Computed values

Q: What does a learned potential give for glassy Al-Si-O-N (cation ratio Al:Si = 56:44, N/(N+O) = 0.34)?
A: The density is 2.822 g/cm³, the number density is 83.98 atoms/nm³ and the cation coordination number (average) is 4.173.

Q: What does a learned potential give for glassy Si-Y-Al-O-N (cation ratio Si:Y:Al = 56:26:18, N/(N+O) = 0.19)?
A: The density is 3.358 g/cm³, the number density is 76.84 atoms/nm³ and the cation coordination number (average) is 4.704.

Task: estimate the r2SCAN+rVV10 result for amorphous In71Ga16Mg13 oxide (remark: a learned potential made the glass).
Answer: density 6.336 g/cm³, elastic modulus 110 GPa, avg. CN of cations 5.38, mean bond length ⟨d⟩ 2.113 Å and energy of formation ΔEf -1.93 eV/atom

Q: What does r2SCAN+rVV10 give for glassy Si-Al-O-N (cation ratio Si:Al = 95:5, N/(N+O) = 0.53) (remark: a learned potential made the glass)?
A: The density is 2.827 g/cm³, the elastic modulus is 176 GPa, the avg. CN of cations is 4.02, the mean bond length ⟨d⟩ is 1.704 Å and the energy of formation ΔEf is -1.87 eV/atom.

Task: estimate the r2SCAN+rVV10 result for amorphous Ga30In10Te60 (remark: a learned potential made the glass).
Answer: density 5.443 g/cm³, elastic modulus 29.5 GPa, average number of nearest neighbors per atom 3.24, mean bond length ⟨d⟩ 2.721 Å and energy of formation ΔEf -0.303 eV/atom

Q: What does r2SCAN+rVV10 give for glassy Mg0.36Al0.35Hf0.29Ox (remark: a learned potential made the glass)?
A: The density is 5.461 g/cm³, the elastic modulus is 147 GPa, the avg. CN of cations is 5.18, the mean bond length ⟨d⟩ is 1.986 Å and the energy of formation ΔEf is -3.31 eV/atom.

Q: What does r2SCAN+rVV10 give for glassy HfTaOx (Hf:Ta = 79:21) (remark: a learned potential made the glass)?
A: The density is 8.926 g/cm³, the elastic modulus is 125 GPa, the avg. CN of cations is 6.20, the mean bond length ⟨d⟩ is 2.075 Å and the energy of formation ΔEf is -3.56 eV/atom.

Q: What does r2SCAN+rVV10 give for amorphous Sn75Al17In8 oxide (remark: a learned potential made the glass)?
A: The density is 6.136 g/cm³, the elastic modulus is 133 GPa, the avg. CN of cations is 5.70, the mean bond length ⟨d⟩ is 2.043 Å and the energy of formation ΔEf is -1.96 eV/atom.

Task: estimate the r2SCAN+rVV10 result for glassy Sn0.5Al0.37Zn0.13Ox (remark: a learned potential made the glass).
Answer: density 5.480 g/cm³, elastic modulus 141 GPa, avg. CN of cations 5.27, mean bond length ⟨d⟩ 1.976 Å and energy of formation ΔEf -2.23 eV/atom

Task: estimate the r2SCAN+rVV10 result for amorphous Zn80In10Sn10 oxide (remark: a learned potential made the glass).
Answer: density 5.852 g/cm³, elastic modulus 102 GPa, avg. CN of cations 4.44, mean bond length ⟨d⟩ 2.016 Å and energy of formation ΔEf -1.60 eV/atom

Task: estimate the r2SCAN+rVV10 result for glassy indium tin zinc oxide (In0.6Sn0.3Zn0.1O1.6) (remark: a learned potential made the glass).
Answer: density 6.737 g/cm³, elastic modulus 109 GPa, avg. CN of cations 5.62, mean bond length ⟨d⟩ 2.120 Å and energy of formation ΔEf -1.76 eV/atom

Task: estimate the r2SCAN+rVV10 result for amorphous Sn64Si16Ga10In10 oxide (remark: a learned potential made the glass).
Answer: density 5.692 g/cm³, elastic modulus 108 GPa, avg. CN of cations 5.41, mean bond length ⟨d⟩ 2.005 Å and energy of formation ΔEf -1.93 eV/atom

Task: estimate the r2SCAN+rVV10 result for glassy Ge–Sb–Se–S (19 at.% Ge, 7 at.% Sb, 13 at.% Se and 61 at.% S) (remark: a learned potential made the glass).
Answer: density 3.075 g/cm³, elastic modulus 14.9 GPa, average number of nearest neighbors per atom 2.47, mean bond length ⟨d⟩ 2.280 Å and energy of formation ΔEf -0.168 eV/atom

Q: What does r2SCAN+rVV10 give for glassy Si0.71Ba0.19P0.1Ox (remark: a learned potential made the glass)?
A: The density is 3.115 g/cm³, the elastic modulus is 58.5 GPa, the avg. CN of cations is 4.70, the mean bond length ⟨d⟩ is 1.986 Å and the energy of formation ΔEf is -2.99 eV/atom.

Q: What does r2SCAN+rVV10 give for amorphous Sb36Te42Se22 (remark: a learned potential made the glass)?
A: The density is 5.606 g/cm³, the elastic modulus is 19.8 GPa, the average number of nearest neighbors per atom is 2.58, the mean bond length ⟨d⟩ is 2.802 Å and the energy of formation ΔEf is -0.0633 eV/atom.

Q: What does r2SCAN+rVV10 give for amorphous Bi67Zr28Ti5 oxide (remark: a learned potential made the glass)?
A: The density is 7.210 g/cm³, the elastic modulus is 54.0 GPa, the avg. CN of cations is 5.39, the mean bond length ⟨d⟩ is 2.216 Å and the energy of formation ΔEf is -2.13 eV/atom.